Simulation summary

r2SCAN predicts that barium lanthanum indate (BaLaInO4) in Pca2_1 has a Vzz(Ba) of -12.9 ×10²¹ V/m², a Ba quadrupolar asymmetry parameter ηQ of 0.44, a Ba NQCC (absolute value) of 73.7 MHz, a maximum barium nuclear quadrupole resonance (NQR) frequency of 38.0 MHz, a Vzz(La) of 14.0 ×10²¹ V/m² and a La quadrupolar asymmetry parameter ηQ of 0.80. r2SCAN predicts that Pr4Ni7In8 in Cmmm has an average atomic basin volume of praseodymium from Bader analysis of 21.5 Å^3, an average atomic basin volume of nickel from Bader analysis of 16.4 Å^3 and an average atomic basin volume of indium from Bader analysis of 22.8 Å^3. r2SCAN gives CuAg2Zn4 in C2/m a calculated Eg of 0.00 eV. r2SCAN gives CaTa6C3S6 in C2/m (remark: metallic, and in good metals electrons carry most of the heat) a Pugh ratio (K/G) of 1.63, a speed of sound (longitudinal) of 4.65 km/s, a transverse sound velocity of 2.70 km/s, a mean acoustic wave velocity of 3.00 km/s, a Debye temperature (ΘD) of 346 K and a minimum phonon thermal conductivity of 0.84 W/m-K. r2SCAN predicts that Y2NiPt2 in Immm has a ⟨q_Bader⟩(Y) of 1.72 e, a ⟨q_Bader⟩(Ni) of -0.32 e and a ⟨q_Bader⟩(Pt) of -1.56 e. r2SCAN+rVV10 shifted to the HSE06 gap predicts that C5H16CrN2O4 in P-1 has a direct absorption onset at α = 1 μm⁻¹ of 4.73 eV, a calculated absorption onset energy minus bandgap of 0.04 eV, a direct absorption onset at α = 10 μm⁻¹ of 4.74 eV, a linear absorption coefficient (direct transitions, 589 nm) of 0.00 per μm and an ideal solar cell efficiency η (thickness L = 0.5 μm, direct absorption) of 0.0 %. r2SCAN+rVV10 gives bismoclite (bismuthyl chloride) a mn* parallel to the (001) plane of 0.31 m0 and an electron mass parallel to the c-axis of 0.58 m0. r2SCAN predicts that CuAu5 in Cmmm has a L* of 81, a redness (a*) of 6, a b* value of 13 and a colour coordinate C* (CIELAB) of 14. r2SCAN predicts that Hf3Rh2Zn3 in P-62m has a mean atomic volume of 17.5 Å³ per atom. r2SCAN gives La2Mg4CoPt in Amm2 a ρλ product along the least favorable axis of 46.4 ×10⁻¹⁶ Ω m² and a transport spin polarization Pt of 31 %. r2SCAN+rVV10 gives RbCoNpS3 in P2_1/m a hole mass along an axis tilted 2° from [101] of 2.5 m0, an effective hole mass parallel to b of 12 m0 and a hole mass along an axis tilted 4° from [10−1] of 14 m0. r2SCAN+rVV10 gives Cs3Sc2Cl9 in R-3c a mn* parallel to the (001) plane of 40 m0 and an electron mass parallel to the c-axis of 4.5 m0.